Simulation summary

At the PBEsol level, Ag4 Ba2 Ca2 F4 S3 Te1 (I4mm, #107) shows a ΔE_mix vs. P4mm BaCaAg2Te2F2 and P4mm BaCaAg2S2F2 of 26.02 meV/atom.